Calculated properties

Calculations on the aqueous cleavage of the Si-Si bond of SiH2(OH)-SiH3 (a cluster model of silicon) by OH⁻ (3 further explicit waters, etchant at 1 mol/L, associative path) with DLPNO-CCSD(T)/CBS//B3LYP-D4 plus ωB97M-V/SMD solvation (remark: this method missed its lab check) yield a Gibbs energy of the product complex relative to the separated reactants (25 °C) of -110.3 kJ/mol.
With PBE0-D3(BJ)/SMD//B3LYP-D4, we obtain for the aqueous cleavage of the Si-O bond of Si(OSiH3)2(OH)-OSiH3 (a cluster model of SiO2) by water (helped by H2PO4⁻) (3 further explicit waters, etchant at 1 mol/L, associative path) (remark: this method missed its lab check) a Gibbs energy of the product complex relative to the separated reactants (25 °C) of 20.5 kJ/mol.
With LC-ωPBE-D3(BJ)/SMD//B3LYP-D4, we obtain for the aqueous WO₂(OH)-OWO₂OH + HF + H₃O⁺ reaction (W–O cleavage, WO₃ cluster model) (3 additional explicit water molecules, 1 M preassociated etchant, incoming ligand binds to the metal first) (remark: this method missed its lab check; includes the metal's uptake of water; the metal may hold too few waters; forms with a further bridge, which can be much lower, were left out) a Gibbs energy of the product complex relative to the separated reactants (25 °C) of -34.8 kJ/mol.
Calculations on the aqueous cleavage of the Si-O bond of SiF3-OSi(CH3)3 (a cluster model of a silylated oxide or low-k film) by F⁻ (extra explicit waters: 3, etchant: 1 M, mechanism: associative) with ωB97M-V/SMD//B3LYP-D4 (remark: this method missed its lab check) yield a Gibbs energy of the product complex relative to the separated reactants (25 °C) of -8.3 kJ/mol.
With LC-ωPBE-D3(BJ)/SMD//B3LYP-D4, we obtain for the aqueous cleavage of the Si-Si bond of SiH2(OH)-Si(SiH3)(GeH3)2 (a cluster model of SiGe) by F⁻ (3 further explicit waters, etchant at 1 mol/L, associative path) (remark: this method missed its lab check) a Gibbs energy of the product complex relative to the separated reactants (25 °C) of -31.9 kJ/mol.
With ωB97M-V/SMD//B3LYP-D4, we obtain for the aqueous cleavage of the Si-N bond of Si(OSi(OH)3)(OH)2-NHSiH3 (a cluster model of nitride with silica on it) by HF2⁻ (extra explicit waters: 3, etchant: 1 M, mechanism: associative) (remark: this method missed its lab check) a Gibbs energy of the product complex relative to the separated reactants (25 °C) of -40.7 kJ/mol.
Calculations on aqueous-phase H₃PO₄ attack cleaving the Zr–N linkage of the Zr(OH)₃-NH₂ cluster representing an oxidized zirconium nitride surface (with 3 extra explicit water molecules and 1 M etchant, route where the new group first attaches to the metal) with PBE0-D3(BJ)/SMD//B3LYP-D4 (remark: this method missed its lab check; includes the metal's uptake of water; the metal may hold too few waters) yield a Gibbs energy of the product complex relative to the separated reactants (25 °C) of -152.0 kJ/mol.
Calculations on the aqueous SiF₃-OSiH₃ + HF + H₃O⁺ reaction (Si–O cleavage, SiO₂ cluster model) (3 additional explicit water molecules, 1 M preassociated etchant, associative pathway) with DLPNO-CCSD(T)/CBS//B3LYP-D4 plus ωB97M-V/SMD solvation (remark: this method missed its lab check) yield a Gibbs energy of the product complex relative to the separated reactants (25 °C) of 37.5 kJ/mol.
Calculations on the aqueous cleavage of the Si-Si bond of Si(OH)-Si under the dimer of a nine-atom cage cut from Si(100) and capped with H (a cluster model of silicon) by F⁻ (extra explicit waters: 3, etchant: 1 M, mechanism: associative) with ωB97M-V/SMD//B3LYP-D4 (remark: this method missed its lab check) yield a Gibbs energy of the product complex relative to the separated reactants (25 °C) of -56.2 kJ/mol.
Calculations on the cleavage of the Si–N bond of the silicon nitride cluster model Si(OH)₂F-NHSiH₃ by H₃PO₄ in aqueous solution (extra explicit waters: 3, etchant: 1 M, mechanism: associative) with ωB97M-V/SMD//B3LYP-D4 (remark: this method missed its lab check) yield a Gibbs energy of the product complex relative to the separated reactants (25 °C) of -27.9 kJ/mol.
Calculations on OH⁻ attack on Si(OH)₃-H in water leading to Si–H cleavage (extra explicit waters: 3, etchant: 1 M, mechanism: associative) with ωB97M-V/C-PCM//B3LYP-D4 (remark: this method missed its lab check) yield a Gibbs energy of the product complex relative to the separated reactants (25 °C) of -99.0 kJ/mol.
Calculations on the aqueous cleavage of the Si-C bond of Si(OH)3-C≡CH (a cluster model of a low-k film, as made or after a plasma) by F⁻ (3 further explicit waters, etchant at 1 mol/L, associative path) with ωB97M-V/C-PCM//B3LYP-D4 (remark: this method missed its lab check) yield a Gibbs energy of the product complex relative to the separated reactants (25 °C) of -34.6 kJ/mol.
Calculations on HF₂⁻-induced rupture of the Si–O linkage of Si(OH)₃-OH in aqueous medium (extra explicit waters: 3, etchant: 1 M, mechanism: associative) with ωB97M-V/SMD//B3LYP-D4 (remark: this method missed its lab check) yield a Gibbs energy of the product complex relative to the separated reactants (25 °C) of -1.3 kJ/mol.
With r2SCAN-D4/SMD//B3LYP-D4, we obtain for H₃O⁺-assisted hydrolysis of B(OH)₂–OB(OH)₂ (a cluster mimicking B₂O₃) at the B–O bond in water (extra explicit waters: 3, etchant: 1 M, mechanism: associative) (remark: this method missed its lab check; probably too high, as the hydronium must stay beside the bond) a Gibbs energy of the product complex relative to the separated reactants (25 °C) of 23.3 kJ/mol.
With LC-ωPBE-D3(BJ)/SMD//B3LYP-D4, we obtain for the cleavage of the Si–Si bond in the Si cluster model SiH₂(OH)-SiF₃ by aqueous OH⁻ (extra explicit waters: 3, etchant: 1 M, mechanism: associative) (remark: this method missed its lab check) a Gibbs energy of the product complex relative to the separated reactants (25 °C) of -98.7 kJ/mol.
With ωB97M-V/SMD//B3LYP-D4, we obtain for the aqueous cleavage of the Si-Si bond of Si(OSiH3)(SiH3)(OH)-SiH3 (a cluster model of silicon with oxygen) by OH⁻ (extra explicit waters: 3, etchant: 1 M, mechanism: associative) (remark: this method missed its lab check) a Gibbs energy of the product complex relative to the separated reactants (25 °C) of -128.8 kJ/mol.
Calculations on the aqueous cleavage of the Si-F bond of SiF3-F by H3PO4 (3 further explicit waters, etchant at 1 mol/L, associative path) with LC-ωPBE-D3(BJ)/SMD//B3LYP-D4 (remark: this method missed its lab check) yield a Gibbs energy of the product complex relative to the separated reactants (25 °C) of 10.3 kJ/mol.
Calculations on the aqueous cleavage of the Si-N bond of Si(NHSiH3)2(NH2)-NHSiH3 (a cluster model of silicon nitride) by water (helped by H3PO4) (3 further explicit waters, etchant at 1 mol/L, associative path) with LC-ωPBE-D3(BJ)/SMD//B3LYP-D4 (remark: this method missed its lab check) yield a Gibbs energy of the product complex relative to the separated reactants (25 °C) of -38.5 kJ/mol.
With r2SCAN-D4/SMD//B3LYP-D4, we obtain for the reaction in which aqueous peracetic acid oxidizes the silicon–hydrogen bond of the Si(GeH₃)₂(OH)-H cluster model for SiGe (3 additional explicit water molecules, 1 M etchant, stepwise oxidation) (remark: this method missed its lab check) a Gibbs energy of the product complex relative to the separated reactants (25 °C) of -417.9 kJ/mol.
With ωB97M-V/SMD//B3LYP-D4, we obtain for the aqueous Si(OH)₂F-OSi(OH)₃ + H₃PO₄ + H₃O⁺ reaction (Si–O cleavage, SiO₂ cluster model) (3 additional explicit water molecules, 1 M preassociated etchant, associative pathway) (remark: this method missed its lab check) a Gibbs energy of the product complex relative to the separated reactants (25 °C) of 28.0 kJ/mol.
Calculations on the aqueous cleavage of the Si-N bond of Si(NH2)3-NHSiH3 (a cluster model of silicon nitride) by H2F3⁻ (3 further explicit waters, etchant at 1 mol/L, associative path) with ωB97M-V/C-PCM//B3LYP-D4 (remark: this method missed its lab check) yield a Gibbs energy of the product complex relative to the separated reactants (25 °C) of -57.6 kJ/mol.
With LC-ωPBE-D3(BJ)/SMD//B3LYP-D4, we obtain for Si-Ge cleavage by aqueous HO₂⁻ (O-O bond preserved) in a Si(GeH₃)(OH)₂-GeH₃ cluster representing SiGe (extra explicit waters: 3, etchant: 1 M, mechanism: associative) (remark: this method missed its lab check) a Gibbs energy of the product complex relative to the separated reactants (25 °C) of -78.5 kJ/mol.
With LC-ωPBE-D3(BJ)/SMD//B3LYP-D4, we obtain for the aqueous cleavage of the Si-F bond of Si(OSiH3)2(OH)-F (a cluster model of fluorinated SiO2) by water (associative pathway in pure water, 3 extra explicit H2O) (remark: this method missed its lab check) a Gibbs energy of the product complex relative to the separated reactants (25 °C) of 25.5 kJ/mol.
Calculations on the combined attack of HF(aq) and H₃O⁺(aq) that cleaves the Si–N bond in silicon nitride modeled as the cluster SiF₃-N(SiH₃)₂ (3 additional explicit water molecules, 1 M preassociated etchant, associative pathway) with LC-ωPBE-D3(BJ)/SMD//B3LYP-D4 (remark: this method missed its lab check) yield a Gibbs energy of the product complex relative to the separated reactants (25 °C) of -34.1 kJ/mol.